DFT results

## stannite-type Cu2HgSiTe4, Pb substitutional on Cu, 1-in-10 replacement
HSE06 results
remark: doubtful: it includes the strain energy of another functional's geometry
substitution energy: 1.52 eV

## orthorhombic GdAlO3, Cd substitutional on Al, 1-in-8 replacement
HSE06 results
substitution energy: 9.01 eV

## Si2GeSn (P2/m, #10), In substitutional on Si (next to 1 Ge and 3 Si), 1-in-16 replacement
SOGGA results
substitution energy: -0.04 eV

## D019 Ti3In (P63/mmc), Bi substituting for Ti, 1 in 18
LAK results
remark: doubtful: it includes the strain energy of another functional's geometry
substitution energy: 1.23 eV

## Zn4Se3Te (Amm2, #38), Sb substitutional on Te, 1-in-4 replacement
r2SCAN+D4 results
remark: doubtful
substitution energy: 1.74 eV

## Cu10Sn3 (P63/m, #176), Pb substitutional on Sn, 1-in-6 replacement
BEEF-vdW results
remark: doubtful: it includes the strain energy of another functional's geometry
substitution energy: 0.80 eV

## γ-MoC (P-6m2), Hf substituting for Mo, 1 in 18
PBEsol results
substitution energy: 0.63 eV

## Sc3Ni2In4 (P-6), Ga substituting for In (11-fold site), 1 in 12
rev-vdW-DF2 results
remark: doubtful: it includes the strain energy of another functional's geometry
substitution energy: -0.40 eV

## famatinite Cu3SbS4, In substitutional on Sb, 1-in-4 replacement
BEEF-vdW results
substitution energy: -0.95 eV

## Ga4Al3As7 (P1, #1), Pb substitutional on Al (site 2 of 2), 1-in-6 replacement
r2SCAN results
substitution energy: 2.27 eV

## RhCu2Al3 (P4/mmm, #123), Pb substitutional on Al (next to 6 Al, 4 Cu and 4 Rh), 1-in-12 replacement
r2SCAN+SOC results
substitution energy: 3.10 eV

## Pb4Sn2S3Te3 (P3m1), Ga substituting for Sn (next to 3 S and 3 Te), 1 in 6
AM05 results
remark: doubtful: it includes the strain energy of another functional's geometry
substitution energy: 0.59 eV

## SnSb11 (P3m1, #156), Bi substitutional on Sn, 1-in-4 replacement
mBEEF results
remark: doubtful: it includes the strain energy of another functional's geometry
substitution energy: -0.04 eV

## Pd2Al (Pnma, #62), Zn substitutional on Al, 1-in-8 replacement
PBEsol results
substitution energy: 1.12 eV

## SrNi2Si2N (I4/mmm, #139), Ba substitutional on Sr, 1-in-5 replacement
SOGGA11 results
remark: doubtful: it includes the strain energy of another functional's geometry
substitution energy: 0.18 eV

## ZrMo2VS8 (Pmm2), Te substituting for S (next to 2 Mo and 1 V), 1 in 16
r2SCAN+D3(BJ) results
substitution energy: 0.94 eV

## orthorhombic ZnSiN2 (Pna21, #33), Sb substitutional on Zn, 1-in-8 replacement
HSE06 results
substitution energy: 5.79 eV

## CdO (Fm-3m), S substituting for O, 1 in 16
r2SCAN results
substitution energy: 1.89 eV

## V3W3Mo (P-1, #2), Ti substitutional on Mo, 1-in-4 replacement
HSE06 results
remark: doubtful: it includes the strain energy of another functional's geometry
substitution energy: 0.61 eV

## AuCoS2 (P63/mmc, #194), Rh substitutional on Co, 1-in-8 replacement
PBEsol results
substitution energy: 0.15 eV

## Nb4FeP (P4/mcc, #124), Ta substitutional on Nb, 1-in-16 replacement
HSE06 results
substitution energy: -0.06 eV

## K3InP2 (C2/c, #15), S substitutional on P, 1-in-8 replacement
SOGGA results
substitution energy: -0.81 eV

## In2GaSe2S (P3m1), Br substituting for Se (site 2 of 4), 1 in 16
rVV10 results
substitution energy: 0.39 eV

## high-temperature Ru2Ge3, Ti substitutional on Ru (site 1 of 3), 1-in-16 replacement
HSE06 results
remark: doubtful: it includes the strain energy of another functional's geometry
substitution energy: 1.97 eV